First-principles data

Compound; Symmetry; System; Theory; Strain along the (0001) plane normal [%]
Sc₂GaInN₄; #160; -3% isotropic strain within the (0001) plane; DFT (PBE); 1.972
PdAu3Sn; P3m1; -0.75% biaxial strain in the (0001) plane; r2SCAN meta-GGA; 0.994